Calculated properties

amorphous In-Ga-Zn-O (In:Ga:Zn = 3:2:1), Ga atom (bonded to 4 O at 1.82 to 1.89 Å), undefected host, quenched structure no. 6 | LAK on r2SCAN geometries (remark: such values missed their lab check; a learned potential made the glass) | ⁷¹Ga quadrupole coupling constant (C_Q): 13.3 MHz